Calculations on As-site Mo in AsCu3S4 [P-43m, #215] (1 out of 4) with optPBE-vdW yield an average DOS within approximately ±0.4 eV of the Fermi level of 0.410 states/eV per atom. With SevenNet-0 (machine-learned potential), we obtain for Mg2Nb2O7 [C2/m, #12] (remark: without LO-TO splitting) a highest Γ-point phonon frequency of 891 1/cm. Calculations on Mo4Sc3 [I4/mmm, #139] with r2SCAN yield a formation energy per atom of 0.02 eV/atom. Calculations on Ag2AuPt [P-6m2, #187] with PBEsol yield a theoretical band gap of 0.00 eV.